Simulation summary

Compound, Symmetry, Theory, Distance between the nearest germanium and sulfur atoms [angstrom]
orthorhombic GeS2, Fdd2, r2SCAN+rVV10, 2.22